{"formula": "S3Se3SnTi2", "sg": "P3m1, No. 156", "case": "-0.5% [1-100] uniaxial strain", "xc": "rev-vdW-DF2", "calculated band gap [eV]": 0.00}
{"formula": "HfS4Sn", "sg": "C2/m, No. 12", "case": "+1.5% isotropic strain within the (100) plane", "xc": "HSE06+D3", "calculated band gap [eV]": 1.00}
{"formula": "LiNa3Se4", "sg": "Amm2, No. 38", "xc": "r2SCAN", "calculated band gap [eV]": 1.60}
{"formula": "MoRe2S6", "case": "sheet", "xc": "PBEsol", "calculated band gap [eV]": 0.00}
{"formula": "HfMn4W", "sg": "P-3m1, No. 164", "xc": "BLYP", "calculated band gap [eV]": 0.00}
{"formula": "Mg4S7Sn3", "sg": "Imm2, No. 44", "case": "at p = 1.5 GPa", "xc": "r2SCAN", "calculated band gap [eV]": 0.34}
{"formula": "Cd2SeTe", "sg": "P4/nmm", "xc": "TASK", "calculated band gap [eV]": 0.00}
{"formula": "CGe4Si", "sg": "P3m1, No. 156", "case": "-2% isotropic strain within the (0001) plane", "xc": "HSE06", "calculated band gap [eV]": 0.00}
{"formula": "Ag2Al5Cu", "sg": "Cmmm, No. 65", "case": "-2.25% isotropic strain within the (010) plane", "xc": "rev-vdW-DF2", "calculated band gap [eV]": 0.00}
{"formula": "AsCaO6P", "sg": "P312, No. 149", "case": "in the CaSbAsO6 lattice", "xc": "HSE12", "calculated band gap [eV]": 4.51}
{"formula": "CdHg3MgSe5", "sg": "R3m", "case": "at 1.5 GPa", "xc": "r2SCAN", "remark": "doubtful: the gap is so narrow that the bands may be crossed or inverted", "calculated band gap [eV]": 0.05}
{"formula": "β1-Cu3Al", "sg": "Fm-3m", "case": "-0.5% uniaxial strain along [111]", "xc": "HSE06", "calculated band gap [eV]": 0.00}
{"formula": "AlSnTe3", "sg": "P-31m, No. 162", "case": "in the AlGeTe3 lattice", "xc": "r2SCAN+D3(BJ)", "calculated band gap [eV]": 0.67}
{"formula": "Br6In2Nb", "sg": "C2/m, No. 12", "xc": "PBEsol", "calculated band gap [eV]": 0.00}
{"formula": "CCdN2", "sg": "R-3m, No. 166", "xc": "HSE06", "calculated band gap [eV]": 3.63}
{"formula": "CNNaO", "sg": "R3m, No. 160", "case": "at p = 4 GPa", "xc": "GW (G₀W₀@PBE)", "calculated band gap [eV]": 7.75}